Calculated properties

Ag₃PtMg₃Li (R3̄m, #166), spin-orbit: if heavy by the Boltzmann equation for a metal (r2SCAN, scaled by Ziman's formula, with PBEsol's spin-orbit correction) -> phonon-limited resistivity at 77 K by Ziman's formula in r2SCAN, with any correction for spin-orbit coupling 2.31 μΩ cm
TlInSeS (R3m), temperature: 300 by r2SCAN+rVV10 -> lattice thermal conductivity in its best direction at 300 K by the Boltzmann equation in r2SCAN 1.16 W/(m K), mean lattice thermal conductivity with one isotope of each element at 300 K by the Boltzmann equation in r2SCAN 1.06 W/(m K), share of the heat-carrying phonons' scattering that is by four-phonon collisions at 300 K by the Boltzmann equation in r2SCAN 18.1 %, free path beyond which half of the heat is carried at 300 K by the Boltzmann equation in r2SCAN 4.4 nm, lattice thermal conductivity along a at 300 K by the Boltzmann equation in r2SCAN 1.16 W/(m K), lattice thermal conductivity along b at 300 K by the Boltzmann equation in r2SCAN 1.16 W/(m K)